Calculated properties

bare NiAl(110), surface Al atom (bonded to 6 Ni and 2 Al, and to F of the adsorbate; 0.2 Å above the adsorbate-free surface's top heavy atom; one of 2 alike) beside intact adsorbed TiF4, coverage 1.08 per nm² / r2SCAN+rVV10 / min. Al-Ni bond distance: 2.49 Å / maximum bond distance r_max(Al–Ni): 2.68 Å / minimum Al–Al bond length: 2.84 Å / largest bonded Al–Al distance: 2.94 Å / bond length between surface Al and adsorbate F: 1.84 Å